We ran HSE06 hybrid DFT on ZnSnAsP [Cc] and found that its calculated E_g^dir is 1.21 eV.